First-principles data

crystal, symmetry, case, functional, remark, ²⁷Al Fermi contact coupling A_iso [MHz], ²⁷Al anisotropic hyperfine constant b (A∥ = a + 2b) [MHz]
alpha-Al2O3, R-3c, "C on Al's site next to interstitial O, charge +2, spin 1/2, about C1 symmetry, nucleus: Al with 6 O at 1.82 to 2.00 Å, 1.92 Å from the atom with the most spin", PBEsol on HSE06 geometries, the isotropic part lacks core polarization, -14.5, 0.68